DFT results

| Compound | Space group | Functional | DOS near EF (about ±0.2 eV) [states/eV per atom] |
|---|---|---|---|
| hexagonal ScZrSnC | P-6m2 | HSE | 0.275 |